RPBE//rev-vdW-DF2 predicts that the reaction Co(tmeda)Cl2(g) + H2O2(g) → Co(s) + tmeda(g) + O2(g) + 2 HCl(g) (tmeda: tetramethylethylenediamine) (remark: this method missed its lab check, putting depositions too far uphill) has an E_elec(products) − E_elec(reactants) of 1.72 eV, a reaction free energy at 200 °C with each gas at 1 bar of 0.14 eV, a reaction free energy at 300 °C with each gas at 1 bar of -0.12 eV and a reaction free energy at 400 °C with each gas at 1 bar of -0.38 eV. r2SCAN predicts that an O atom (bonded to 3 In and 1 Ga; 3.95 Å from the defect) at interstitial H (charge +1; as a hydroxyl; nearest metals In at 2.5 Å, In at 2.6 Å, Zn at 2.6 Å, In at 2.7 Å and Zn at 2.7 Å) in amorphous In-Ga-Zn oxide (In:Ga:Zn = 5:1:3) (remark: not checked against measurements; a learned potential made the glass; without the cell's charged background, about 0.2 eV higher per unit of positive charge; with the core hole its sign may differ) has an initial-state chemical shift of the O 1s binding energy from its mean in the defect-free film of 0.43 eV and a defect-induced initial-state shift in the O 1s binding energy of the same atom of 0.08 eV. HSE06 predicts that an O atom (bonded to 1 H at 0.98 Å and 2 Al at 1.77 to 1.81 Å; bonded to the added H; 4.9 Å into the amorphous Al2O3 from the interface at the Ga face (0001) of Al0.25Ga0.75N) at interstitial H (charge +1; 4.9 Å into the amorphous Al2O3 from the interface at the N face (000-1) of Al0.25Ga0.75N) in a stack of Al2O3 on Al0.25Ga0.75N(0001) (remark: one small model of the interface; the glass has partly ordered) has a q_IAO(O) in the ground state of -0.79 e. HSE06 gives an Ag dopant on a Ti site in tetragonal STO [I4/mcm] (charge -2, spin 1/2, about Ci symmetry, nucleus: Ti with 6 O at 1.84 to 2.01 Å, 3.89 Å from the atom with the most spin, mean of 2 alike) (remark: some of the distortion may be the host's own) a Voronoi spin population of the atom of 0.020 electrons, a PAW-sphere s spin population of the atom of 0.003 electrons, a spin-up minus spin-down p occupation in the atom's PAW sphere of 0.005 electrons and a d-projected spin magnetization within the atom's PAW sphere of 0.019 electrons. r2SCAN-D4//ωB97X-D3(BJ) gives an intermediate of the gas-phase oxidative addition Ru(Me-amd)2(CO) + HI → RuH(Me-amd)2I(CO) (singlet, with both the old and the new bonds; Me-amd: N,N'-dimethylacetamidinate) (remark: not checked against measurements) an enthalpy minus the summed enthalpies of the isolated reactants, all at 298 K of -102.0 kJ mol⁻¹. transition-state theory with Eckart tunneling on PBE0-D3(BJ)//ωB97X-D3(BJ) gives the insertion channel of the gas-phase SiHCl + SiBr4 reaction leading to SiHBrClSiBr3 (remark: the same calculation in ωB97M-V missed its lab check on rates; may be far slower at low pressure) a common logarithm of the high-pressure limiting rate coefficient in cm³ molecule⁻¹ s⁻¹ at 100 °C of -12.4, a common logarithm of the high-pressure limiting rate coefficient in cm³ molecule⁻¹ s⁻¹ at 200 °C of -12.8, a common logarithm of the high-pressure limiting rate coefficient in cm³ molecule⁻¹ s⁻¹ at 300 °C of -13.0 and a common logarithm of the high-pressure limiting rate coefficient in cm³ molecule⁻¹ s⁻¹ at 400 °C of -13.2. rev-vdW-DF2 gives the reaction HfCp2(NH)Cl* → HfCp2NCl* + H* on Hf/N-terminated HfN(100) (remark: the barrier may be too low, as DFT didn't follow the whole path; the barrier may be far too high, as the path may not begin at the reactant's lowest pose) a r(N···H) of the scissile bond in the transition structure of 1.42 angstrom, a magnitude of the imaginary frequency at the transition state in the rigid-slab approximation of 675 cm^-1, a total net Bader charge of the adsorbed species in the TS geometry of -0.91 e and a ZPE correction to the forward barrier of -0.05 eV. ωB97M-V//r2SCAN+rVV10 predicts that the reaction Ga* + 3 F* + 2 Ga(NMe2)3(g) → 3 GaF(NMe2)2(g) at the added Ga atom (originally bonded to 6 F) on GaF3(01-12) + 1 GaF3 unit (2.01 nm² surface cell) (remark: r2SCAN+rVV10 missed its lab check on which materials etch) has an overall ΔE per removed atom of 2.12 eV. LAK on r2SCAN geometries gives a Ga atom (bonded to 5 O; 2.39 Å from the defect) at interstitial H (charge +1; as a hydroxyl; nearest metals Ga at 2.3 Å, Ga at 2.4 Å, Ga at 2.6 Å, Zn at 2.6 Å and Ga at 3.1 Å) in amorphous Ga-Zn oxide (Ga:Zn = 5:1) (remark: such values missed their lab check; a learned potential made the glass) a quadrupole interaction constant C_Q of the ⁷¹Ga nucleus of 7.4 MHz. r2SCAN+rVV10 gives a shorted MIM capacitor with a wurtzite Al0.67Sc0.33N(0001) layer and SrIrO3(001) electrodes (IrO2 termination) (8 cation planes thick, ordered alloy with zigzag chains of the rarer cation, cubic perovskite SrIrO3 strained to fit the film, single domain, polarity named as it started, at the interface that the polarization points away from) (remark: not checked against measurements; the electrode is strained by up to 5.1%; the film didn't stay uniform, so its phase and any polarization are only the starting ones; an electrode reconstructed; an interface reacted; the film reconstructed here) a Sc(film)–O(electrode) contacts per unit interface area of 8.4 per nm², a minimum d(Sc–O) across the interface (film Sc, electrode O) of 1.95 angstrom, an average length of interfacial contacts between Sc atoms of the film and O atoms of the electrode of 2.14 angstrom, an Al(film)–Ir(electrode) contacts per unit interface area of 2.4 per nm², a minimum d(Al–Ir) across the interface (film Al, electrode Ir) of 2.32 angstrom and an average length of interfacial contacts between Al atoms of the film and Ir atoms of the electrode of 2.71 angstrom. HSE06-D3(BJ)//r2SCAN+rVV10 with a CCSD(T) cluster correction gives the etch step (*N)2(*NH)SiCl + H2O(g) → (*N)2(*NH)Si(OH) + HCl(g) (H2O replacing Cl) on β-Si3N4(0001) with surface group densities of 6.0 nm⁻² for NH2 and 6.0 nm⁻² for NH (1.50 nm² surface cell) (remark: not checked against measurements) an energy change on adsorption of the intact reactant (negative if bound) of -0.39 eV, a ΔE_rxn with reactants and products at infinite separation of 0.04 eV and a reaction energy ΔEr (free reactants to adsorbed products, desorption excluded) of -0.09 eV. ωB97X-D3(BJ) gives gaseous LaCl2(NHtBu)⁻ (doublet, anion of: (tert-butylamido)dichlorolanthanum) a min. La-Cl distance (centre to ligand) of 2.684 angstrom, a max. central atom-ligand distance d(La-Cl) of 2.704 angstrom, a R_La–N of 2.317 angstrom, a chlorine–lanthanum–chlorine angle of 115 °, a smallest Cl–La–N valence angle of 106 ° and a largest ∠Cl–La–N of 113 °. ωB97X-D3(BJ) predicts that the TS for the abstraction YCl3 + CH3 → YCl2 + CH3Cl in the gas phase (doublet-state reaction) has an unsigned imaginary frequency νi of 630 cm^-1, an additional inter-reactant Y–C bond distance of 3.84 angstrom, a Mayer bond order for the additional inter-reactant Y-C bond of 0.18, a Hirshfeld charge of the first reactant fragment of -0.11 e and an integrated spin density on the atoms of reactant 1 of 0.76. rev-vdW-DF2 gives the band of the Hf-O stretch of OH bonded to two Hf (mixed with the bend of OH bonded to two Hf; the higher in wavenumber of 2 such; one mode per cell) at the reacting site after the step O-H* + HfCl4 → O-HfCl3* + HCl on HfO2(-111) (monoclinic, hydroxylated, terminal OH 2.3/nm², bridging OH 2.3/nm²) (cell area 1.3 nm²) (remark: the product may have lower forms) an average length of the stretching bonds of 2.059 angstrom. ωB97X-D3(BJ) predicts that the protolytic elimination of HCl from CrO2Cl2 + CH3OH to form CrO2(CH3O)Cl in the gas phase has a Cr-O bond length in the first product (bond formed by the reaction) of 1.71 angstrom, a MBO of the newly formed Cr–O bond in product 1 of 1.05, a Hirshfeld charge of Cr in the first product of 0.75 e, a length of the newly formed H–Cl bond in the second product of 1.28 angstrom and a BO_Mayer(H–Cl) of the new bond in product 2 of 0.99. DD-RSH-CAM gives Au on Ti's site in tetragonal BaTiO3 [P4mm] (remark: the perfect host is probably unstable at 0 K) a spectral width of the emission at T = 300 K (h⁺ capture, initial q = -2) of 0.77 eV. r2SCAN gives C on As's site next to interstitial Li in zinc-blende GaAs [F-43m] (charge 0, C3v symmetry) a Li–C bond length at the defect (64-site supercell, single k-point) of 2.253 angstrom, a C–Ga separation averaged over 4 neighbours of the defect's carbon atom (64-site supercell, single-k-point sampling) of 2.098 angstrom and a total spin magnetic moment of 0 Bohr magnetons. HSE06 gives a defect pair of a substitutional Bi dopant and a substitutional P dopant in germanium (Ge) (lowest-energy configuration for each charge state) a ΔEf (q = 0) at a hydrostatic volume change ΔV/V0 = -1.5% of 75 meV, a ΔEf (q = 0) at a hydrostatic volume change ΔV/V0 = +1.5% of -76 meV, a strain-induced change in formation energy of the defect in charge state 0, most favourable orientation, (001) biaxial strain of -2% of 109 meV, a strain-induced change in formation energy of the defect in charge state 0, most favourable orientation, (001) biaxial strain of +2% of -150 meV, a change in defect formation energy at -1% strain under uniaxial stress along [110] for charge state 0, most favorable orientation of 4 meV and a change in defect formation energy at +1% strain under uniaxial stress along [110] for charge state 0, most favorable orientation of -60 meV. a collision-limit estimate on PBE0-D3(BJ) gives the gas-phase reaction TaF5(AsH3) → TaF5 + AsH3 (remark: not checked against measurements) a log10 of the upper limit to the high-pressure-limit rate constant (s⁻¹) at 200 °C of 12.4. r2SCAN+rVV10 predicts that a bilayer of MoSiGeN4 (N-Ge-N-Mo-N-Si-N from the bottom) on WSi2N4 sliding from AbBcBbA BaAcAaB to AbBcBbA CbBaBbC stacking (bottom-up stacking notation, uppercase anions, strained into a commensurate 1×1 cell) (remark: not checked against measurements) has an interlayer binding energy (in AbBcBbA BaAcAaB stacking) of 29.64 meV/Å², a sliding barrier (out of AbBcBbA BaAcAaB stacking) of 40.40 meV per unit cell, a sliding barrier per area (out of AbBcBbA BaAcAaB stacking) of 5.481 meV/Å², a sliding barrier (out of AbBcBbA CbBaBbC stacking) of 1.25 meV per unit cell and a peak interlayer shear stress (out of AbBcBbA BaAcAaB stacking) of 1170 MPa. rev-vdW-DF2 predicts that AlCpI2 adsorbed on Al/Cu-terminated θ-CuAl2(101) has an adsorption zero-point energy difference, adsorbed minus free state of -0.03 eV, a net atoms-in-molecules (AIM) charge of the adsorbate of -0.30 e, a ΔΦ upon adsorption (1 adsorbate per 1.41 nm²) of -0.27 eV and a highest harmonic vibrational frequency of the adsorbate of 3134 cm^-1. r2SCAN ΔSCF on r2SCAN+rVV10 geometries gives a C atom (in C10H10Y; bonded to H, 2 C and Y; one of 10 alike) of the adsorbed product of the step O-H* + YCp3 → O-Y(C5H5)2* + CpH on (101) surface of α-cristobalite SiO2 with a single-silanol density of 4.9 nm⁻² (adsorbed at a surface density of 0.61 × 10¹⁴ per cm²) (remark: its lab check passed, but had no case like this; the product may have lower forms) a BE(C 1s) relative to E_vac of the surface prior to adsorption (single-line experimental calibration) of 289.33 eV. HSE06 on r2SCAN geometries gives an O atom (bonded to 3 In and 1 Ga; 3.66 Å from the defect) (the higher in coupling of 2 such) at an O vacancy (charge +2; the missing O was bonded to 4 In; nearest metals In at 2.2 Å, In at 2.6 Å, In at 2.7 Å, In at 3.1 Å and In at 3.6 Å) in a-In–Ga–Zn–O with cation ratio In:Ga:Zn = 3:1:1 (remark: such values missed their lab check; a learned potential made the glass) an oxygen-17 quadrupolar coupling C_Q of 2.45 MHz. harmonic transition-state theory on rev-vdW-DF2 predicts that the reaction Ir(C2H4)2(acac)* → Ir(CH3C(O)CC(CH3)O)(C2H4)2* + H* on Ir(111) precovered with 2.5 acac per nm² (1.61 nm² cell, acac: acetylacetonate) (remark: this method missed its lab check on clean surfaces' barriers; the barrier may be far too high, as the path may not begin at the reactant's lowest pose; any barrier to entering the layer is left out; may be too fast, as any rise to the separated fragments isn't counted) has a log10 of the reactive uptake coefficient at 300 °C, excluding site blocking by the layer of -11.0. r2SCAN predicts that AlMo3 [Pm-3n] (Cr3Si-type, uniaxial tension along [100], other stress components relaxed) (remark: past the first instability in r2SCAN) has a d_min(Mo–Mo) at peak stress (neighbor pairs of the unstrained lattice) of 2.31 angstrom, a length of the longest original Mo–Mo bond at the stress maximum of 3.15 angstrom, a d_min(Mo–Al) at peak stress (neighbor pairs of the unstrained lattice) of 2.66 angstrom and a maximum Mo–Al bond length at peak stress (bonds as defined in the unstrained crystal) of 3.36 angstrom. LDA gives monoclinic ZrO2, space group P21/c, doped with yttrium (12.5% of cation sites) and containing 3.12% compensating oxygen vacancies (lattice-matched to the polar phase's (001) plane under -2% biaxial strain, own minimum-energy orientation, cation disorder from a single Zr28Y4O62 SQS) (remark: not checked against measurements) a theoretical Eg (counting any defect levels) of 3.54 eV. LDA on r2SCAN+rVV10 geometries gives a shorted capacitor of tetragonal (P4mm) PbTiO3 (001) on SrO-ended SrRuO3(001) and under SrO-ended SrVO3(001) (17 cation planes thick, ending in TiO2, cubic perovskite SrRuO3 and cubic perovskite SrVO3 strained to fit the film, abrupt single-domain model, polarized away from the top interface, reached by spontaneous reversal from the opposite polarity) (remark: the same calculation in HSE06 missed its lab check; carriers spilled into the film in r2SCAN+rVV10, so barriers and fields reflect a pinned band edge, not the interface) an electron barrier height for polarization directed away from the interface of 0.77 eV, an EC − EF at the interface that the polarisation points towards of -0.26 eV, a hole barrier height for polarization directed away from the interface of 0.79 eV and a hole barrier height for polarization directed toward the interface of 1.82 eV. r2SCAN gives an In atom (bonded to 6 O; 2.79 Å from the defect) at interstitial H (charge +1; as a hydroxyl; nearest metals Zn at 2.4 Å, In at 2.5 Å, Zn at 2.7 Å, In at 2.8 Å and Ga at 2.8 Å) in a-In–Ga–Zn–O with cation ratio In:Ga:Zn = 3:1:2 (remark: such values missed their lab check, which had only other elements; a learned potential made the glass) a ¹¹⁵In nuclear quadrupole coupling constant (C_Q) of -209 MHz and an EFG asymmetry parameter η of 0.56. r2SCAN gives an O atom (bonded to 2 Ga and 2 Zn; 2.20 Å from the defect) at an O vacancy with one H 3.4 Å away (charge +1; as H on metal; the missing O was bonded to 2 Ga and 1 Zn; the metals nearest to the vacant site are Ga at 1.7 Å, Ga at 2.0 Å, Zn at 2.1 Å, Ga at 3.3 Å and Zn at 3.4 Å) in amorphous Ga-Zn mixed oxide with a molar Ga-to-Zn ratio of 2:1 (remark: not checked against measurements; a learned potential made the glass; without the cell's charged background, about 0.2 eV higher per unit of positive charge; with the core hole its sign may differ) an initial-state chemical shift of the O 1s binding energy from its mean in the defect-free film of 1.01 eV and a defect-induced initial-state shift in the O 1s binding energy of the same atom of 0.67 eV. r2SCAN predicts that an Ir dopant on a Sn site in ordered inverse spinel zinc orthostannate [P4_122] has a Q_Bader(Ir), q = +2 of 2.17 e, a Q_Bader(Ir), q = +1 of 1.99 e, a Q_Bader(Ir), q = 0 of 1.73 e and a Q_Bader(Ir), q = -1 of 1.38 e. PBEsol (partly with r2SCAN force constants) + T-matrix and Boltzmann transport gives an Ag dopant on an In site in indium gallium zinc oxide (ZnInGaO4) [R3m] (chemically ordered model, uncharged defects at 1E20/cm³, 2 unpaired e⁻ per defect) (remark: the same calculation in r2SCAN missed its lab check; leaves out scattering by the defect's spin or reorientation; the change in the bonds probably reaches beyond the atoms calculated; the real, disordered material conducts heat much less well) a mean phonon-defect scattering rate τ⁻¹ at a frequency of 0.5 THz of 0.0097 ns⁻¹, a mean phonon-defect scattering rate τ⁻¹ at a frequency of 1 THz of 0.16 ns⁻¹, a mean phonon-defect scattering rate τ⁻¹ at a frequency of 1.5 THz of 0.89 ns⁻¹, a mean phonon-defect scattering rate τ⁻¹ at a frequency of 2 THz of 2.6 ns⁻¹, a mean phonon-defect scattering rate τ⁻¹ at a frequency of 3 THz of 39 ns⁻¹ and a mean phonon-defect scattering rate τ⁻¹ at a frequency of 4 THz of 19 ns⁻¹. HSE06 predicts that an added O atom (bonded to 2 Si at 1.62 to 1.64 Å with an angle of 155°; 0.9 Å into the Si from the interface) at a regular Si-Si bond with added O (charge 0; 1.1 Å into the Si from the interface) in a stack of nitrided SiO2/Si(001) (remark: one small model of the interface) has a q_IAO(O) in the ground state of -0.91 e.